Simulation summary

[RPBE//rev-vdW-DF2] the reaction N2H4* + Br* → NH2NH* + HBr* on Mo(321) (remark: not checked against measurements): energy of reaction with all species adsorbed separately = 1.74 eV
[RPBE//rev-vdW-DF2] reaction cod* + O* → cyclo[CCH2CH2CHCHCH2CH2CH]* + OH* on Ru(0001), cod: 1,5-cyclooctadiene (remark: not checked against measurements): energy of reaction with all species adsorbed separately = 0.33 eV